MGGAC predicts that NaLaAuBi (F-43m) (remark: doubtful) has an electron effective mass m* of 0.16 mₑ.

CAM-B3LYP predicts that Be2PdO4 (Cmmm) has a theoretical lowest direct bandgap of 6.771 eV.

PBEsol predicts that Ti5Ir3 (P4/mmm) has an E_form of -0.74 eV per atom.

evGW0@r²SCAN predicts that NaScS2 (R-3m) (same cell size and shape as NaAlS2) has a theoretical lowest direct bandgap of 4.396 eV.